Calculated properties

r²SCAN, from the optical spectrum gives Li3Pd4Pb (P4/mmm) (wavelength: 633, thickness: 10) a Drude plasma frequency of 5.81 eV.

G0W0 with spin-orbit coupling predicts that Cs2InBiH2 (No. 44) has a calculated band gap Eg of 1.9 eV.

r²SCAN+rVV10 predicts that Ba3CaOCl6 (No. 186) has a maximum electromechanical coupling coefficient k_t² of 2.7 %, a maximum longitudinal piezoelectric strain coefficient of 10.9 pC/N, a largest e33 over all crystal orientations of 0.29 C m⁻², a largest thin-film transverse piezoelectric coefficient e31,f of 0.21 C m⁻², a largest g33 over all crystal orientations of 156.6 mV m/N and a maximum energy harvesting figure of merit e31,f²/ε of 0.6 GPa.

r²SCAN+rVV10 gives Li2CdS2 (P-3m1) a total magnetic moment per atom of 0.0 μ_B/atom.

linear response in PBEsol gives ScAlSi (No. 63) a total EPC strength of 0.27.

r²SCAN, from the optical spectrum gives LiTiPd2 (Fm-3m) a Drude plasma frequency of 5.57 eV.

DFT-r2SCAN gives Sr2CuZnSi2 (P-6m2) an E_f of -0.5 eV/atom.

r²SCAN+rVV10 predicts that Ba2HfS4 (No. 139) has a splitting between the top two valence bands at the VBM of 0.16 eV, a smallest vertical gap to the next band up among states near the conduction band edge of 0.93 eV, a minimum splitting between the top two valence bands near the VBM of 0.08 eV and an averaged effective mass of the heavier carrier type (electron or hole) of 1.02 m₀.